## rhombohedral HfSiC2 [R3m, no. 160], point defect P(C) (next to 1 Hf and 3 Si), 1 in every 14 substituted
SevenNet-l3i5 (machine-learned potential) results
ΔE_sub: -1.97 eV

## monoclinic TlInP2 [Cm, no. 8], point defect Ge(In), biaxial ε∥ = -2% in (11-20) ({110} in cubic indices), 1/9 substitution
PBE results
ΔE_sub: 0.89 eV

## rhombohedral WSiC2 [R3m, no. 160], point defect B(C) (4-fold site), 1 in every 14 substituted
PET-MAD-S 1.6 (machine-learned potential) results
ΔE_sub: 0.76 eV

## orthorhombic ordered Ga0.75Al0.25P [Amm2, no. 38], point defect Ge(P) (next to 4 Ga), 1 in every 16 substituted
PBE results
ΔE_sub: 1.62 eV

## NaLiBa2H6 [Fm-3m], Pb substituting for Na, 1 in 4
revTPSS results
remark: doubtful: it includes the strain energy of another functional's geometry
ΔE_sub: 4.11 eV

## HfTiSi4 [F222], Zr substituting for Hf, 1 in 6
PBEsol results
remark: doubtful: it includes the strain energy of another functional's geometry
ΔE_sub: -0.10 eV

## hexagonal TiMoS4 [P-6m2, no. 187], point defect N(S) (next to 3 Ti), 1 in every 16 substituted
LDA results
remark: doubtful: it includes the strain energy of another functional's geometry
ΔE_sub: 0.56 eV

## TiNbGe4 [C2], Hf substituting for Ti, 1 in 5
PET-OMat-S (machine-learned potential) results
ΔE_sub: -0.09 eV

## YF3 [Pm-3m], Hf substituting for Y, 1 in 8
PBE results
remark: doubtful
ΔE_sub: 3.82 eV

## trigonal ordered Si0.5Sn0.5 [P3m1, no. 156], point defect P(Si) (next to 4 Si), 1 in every 12 substituted
PET-OMAD-S (machine-learned potential) results
ΔE_sub: 0.25 eV

## hexagonal ordered In0.5Ga0.5Se [P-6m2, no. 187], point defect Pb(In), 1 in every 8 substituted
PBE+D3(BJ) results
ΔE_sub: 1.34 eV

## rhombohedral BiSbSeTe2 [R3m, no. 160], point defect As(Se), 1 in every 7 substituted
r2SCAN+D4 results
remark: doubtful: it includes the strain energy of another functional's geometry
ΔE_sub: 1.34 eV